DFT results

[r2SCAN+rVV10] C₁₄H₁₃CoNO₇ [P-1, triclinic]: 44 component of the elastic stiffness tensor in Voigt notation = 3.3 GPa, 55 component of the elastic stiffness tensor in Voigt notation = 14.5 GPa, 66 component of the elastic stiffness tensor in Voigt notation = 6.2 GPa, 14 component of the elastic stiffness tensor in Voigt notation = -2.2 GPa, 15 component of the elastic stiffness tensor in Voigt notation = 0.1 GPa, 16 component of the elastic stiffness tensor in Voigt notation = 0.6 GPa
[r2SCAN+rVV10] C₁₄H₆CaCuN₂O₈ [P2₁/c, monoclinic]: 46 component of the elastic stiffness tensor in Voigt notation = -4.4 GPa
[r²SCAN] Ni₅GeSb [P4/mmm, tetragonal]: 11 component of the elastic stiffness tensor in Voigt notation = 222 GPa, 12 component of the elastic stiffness tensor in Voigt notation = 122 GPa, 13 component of the elastic stiffness tensor in Voigt notation = 157 GPa, 33 component of the elastic stiffness tensor in Voigt notation = 246 GPa, 44 component of the elastic stiffness tensor in Voigt notation = 85.4 GPa, 66 component of the elastic stiffness tensor in Voigt notation = 83.9 GPa
[r²SCAN] Ba₂AuGa₂ [C2/c, monoclinic]: 46 component of the elastic stiffness tensor in Voigt notation = -1.7 GPa
[r²SCAN] BaNb(PO₄)₂ [C2/m, monoclinic]: 46 component of the elastic stiffness tensor in Voigt notation = -11.8 GPa
[r2SCAN+rVV10] Sr₂LaInSe₄ [P2/m, monoclinic]: 46 component of the elastic stiffness tensor in Voigt notation = 13.6 GPa
[r²SCAN] copper silver selenide (AgCuSe) [C2/m, monoclinic]: 46 component of the elastic stiffness tensor in Voigt notation = -6.6 GPa
[r2SCAN+rVV10] Ba2ZnSnS5 [Cmc21]: 44 component of the elastic stiffness tensor in Voigt notation = 19.3 GPa, 55 component of the elastic stiffness tensor in Voigt notation = 34.1 GPa, 66 component of the elastic stiffness tensor in Voigt notation = 29.3 GPa
[r²SCAN] Y₂Ga₂Al [C2/m, monoclinic]: 44 component of the elastic stiffness tensor in Voigt notation = 68.1 GPa, 55 component of the elastic stiffness tensor in Voigt notation = 51.0 GPa, 66 component of the elastic stiffness tensor in Voigt notation = 62.5 GPa, 15 component of the elastic stiffness tensor in Voigt notation = -5.8 GPa, 25 component of the elastic stiffness tensor in Voigt notation = 2.7 GPa, 35 component of the elastic stiffness tensor in Voigt notation = 1.0 GPa
[r2SCAN+rVV10] MgInAlSe₄ [I-4, tetragonal]: 16 component of the elastic stiffness tensor in Voigt notation = 0.5 GPa
[r²SCAN] nickel bismuthide (NiBi) [Cmcm, orthorhombic]: 44 component of the elastic stiffness tensor in Voigt notation = 50.4 GPa, 55 component of the elastic stiffness tensor in Voigt notation = 37.4 GPa, 66 component of the elastic stiffness tensor in Voigt notation = 35.0 GPa
[r2SCAN+rVV10] MnPt₃Se₈ [R-3m, rhombohedral]: 11 component of the elastic stiffness tensor in Voigt notation = 130 GPa, 12 component of the elastic stiffness tensor in Voigt notation = 41.7 GPa, 13 component of the elastic stiffness tensor in Voigt notation = 15.8 GPa, 33 component of the elastic stiffness tensor in Voigt notation = 34.5 GPa, 44 component of the elastic stiffness tensor in Voigt notation = 7.8 GPa, 14 component of the elastic stiffness tensor in Voigt notation = 1.2 GPa
[r²SCAN] CaZnHf2N4 [Cmcm]: 44 component of the elastic stiffness tensor in Voigt notation = 91.8 GPa, 55 component of the elastic stiffness tensor in Voigt notation = 105 GPa, 66 component of the elastic stiffness tensor in Voigt notation = 84.7 GPa
[r2SCAN+rVV10] Ag₂AsPS₄ [P1, triclinic]: 11 component of the elastic stiffness tensor in Voigt notation = 41.5 GPa, 12 component of the elastic stiffness tensor in Voigt notation = 26.2 GPa, 13 component of the elastic stiffness tensor in Voigt notation = 19.6 GPa, 22 component of the elastic stiffness tensor in Voigt notation = 35.4 GPa, 23 component of the elastic stiffness tensor in Voigt notation = 18.6 GPa, 33 component of the elastic stiffness tensor in Voigt notation = 58.7 GPa
[r²SCAN] Ti₄ZnSn [C2/m, monoclinic]: 11 component of the elastic stiffness tensor in Voigt notation = 181 GPa, 12 component of the elastic stiffness tensor in Voigt notation = 104 GPa, 13 component of the elastic stiffness tensor in Voigt notation = 62.3 GPa, 22 component of the elastic stiffness tensor in Voigt notation = 152 GPa, 23 component of the elastic stiffness tensor in Voigt notation = 87.4 GPa, 33 component of the elastic stiffness tensor in Voigt notation = 184 GPa
[r2SCAN+rVV10] ZrGeF₆ [P2/c, monoclinic]: 11 component of the elastic stiffness tensor in Voigt notation = 112 GPa, 12 component of the elastic stiffness tensor in Voigt notation = 23.7 GPa, 13 component of the elastic stiffness tensor in Voigt notation = 44.9 GPa, 22 component of the elastic stiffness tensor in Voigt notation = 35.0 GPa, 23 component of the elastic stiffness tensor in Voigt notation = 22.8 GPa, 33 component of the elastic stiffness tensor in Voigt notation = 173 GPa
[r²SCAN] WCrRh₆ [P4/mmm, tetragonal]: 11 component of the elastic stiffness tensor in Voigt notation = 514 GPa, 12 component of the elastic stiffness tensor in Voigt notation = 101 GPa, 13 component of the elastic stiffness tensor in Voigt notation = 189 GPa, 33 component of the elastic stiffness tensor in Voigt notation = 435 GPa, 44 component of the elastic stiffness tensor in Voigt notation = 201 GPa, 66 component of the elastic stiffness tensor in Voigt notation = 118 GPa
[r2SCAN+rVV10] InSbTe₄ [C2/m, monoclinic]: 44 component of the elastic stiffness tensor in Voigt notation = 11.2 GPa, 55 component of the elastic stiffness tensor in Voigt notation = 7.4 GPa, 66 component of the elastic stiffness tensor in Voigt notation = 25.2 GPa, 15 component of the elastic stiffness tensor in Voigt notation = 4.5 GPa, 25 component of the elastic stiffness tensor in Voigt notation = 1.7 GPa, 35 component of the elastic stiffness tensor in Voigt notation = -4.2 GPa
[r²SCAN] silver(I) telluride (Ag₂Te) [P2₁2₁2₁, orthorhombic]: 44 component of the elastic stiffness tensor in Voigt notation = 14.6 GPa, 55 component of the elastic stiffness tensor in Voigt notation = 16.3 GPa, 66 component of the elastic stiffness tensor in Voigt notation = 12.9 GPa
[r²SCAN] La3Ga4Si2 [C2/m]: 11 component of the elastic stiffness tensor in Voigt notation = 157 GPa, 12 component of the elastic stiffness tensor in Voigt notation = 44.5 GPa, 13 component of the elastic stiffness tensor in Voigt notation = 30.8 GPa, 22 component of the elastic stiffness tensor in Voigt notation = 178 GPa, 23 component of the elastic stiffness tensor in Voigt notation = 41.4 GPa, 33 component of the elastic stiffness tensor in Voigt notation = 171 GPa
[r²SCAN] Ag₂ScF₆ [Pnnm, orthorhombic]: 11 component of the elastic stiffness tensor in Voigt notation = 26.6 GPa, 12 component of the elastic stiffness tensor in Voigt notation = 22.8 GPa, 13 component of the elastic stiffness tensor in Voigt notation = 39.8 GPa, 22 component of the elastic stiffness tensor in Voigt notation = 65.9 GPa, 23 component of the elastic stiffness tensor in Voigt notation = 39.0 GPa, 33 component of the elastic stiffness tensor in Voigt notation = 98.9 GPa
[r²SCAN] Sr₂Ge₃O₈ [P2₁/c, monoclinic]: 46 component of the elastic stiffness tensor in Voigt notation = -10.0 GPa
[r²SCAN] La₃MgAg₄ [P4/mmm, tetragonal]: 11 component of the elastic stiffness tensor in Voigt notation = 74.4 GPa, 12 component of the elastic stiffness tensor in Voigt notation = 33.4 GPa, 13 component of the elastic stiffness tensor in Voigt notation = 52.5 GPa, 33 component of the elastic stiffness tensor in Voigt notation = 66.8 GPa, 44 component of the elastic stiffness tensor in Voigt notation = 11.7 GPa, 66 component of the elastic stiffness tensor in Voigt notation = 10.4 GPa
[r²SCAN] PtCu2AuZn4 [Pmm2]: 44 component of the elastic stiffness tensor in Voigt notation = 41.8 GPa, 55 component of the elastic stiffness tensor in Voigt notation = 19.5 GPa, 66 component of the elastic stiffness tensor in Voigt notation = 47.9 GPa